Computed values

Li3TlTiSe4 (P-43m) was studied in r2SCAN+rVV10, where its average volume per atom equals 28.0 Å³ per atom.
Within r²SCAN, K<sub>4</sub>Li<sub>2</sub>Pr<sub>4</sub>Bi<sub>5</sub> (#164) is found to have an E<sub>f</sub> of -0.81 eV/atom.